{"formula": "MoCoP", "sg": "Pnma", "xc": "r²SCAN", "magnetic moment per atom [Bohr magnetons per atom]": 0.0}